First-principles data

compound	symmetry	system	functional	remark	result
SrCuCo2F8	No. 65	-	LDA (VWN)	-	magnetic moment 0.52 μB per atom
YSc2InC	P4/mmm	-	optB86b-vdW	-	atomic volume 20.1 Å³/atom
tetragonal SiS2	No. 122	substitutional Zn impurity at the Si site, 1 in 8	SevenNet-0 (machine-learned potential)	doubtful: it relaxed to a cell whose proportions differ from the given one's by over 8%	substitutional energy 1.50 eV
Ag7Cu	No. 65	-	optPBE-vdW	-	electronic density of states near the Fermi level (within about 0.2 eV) 0.245 states/eV per atom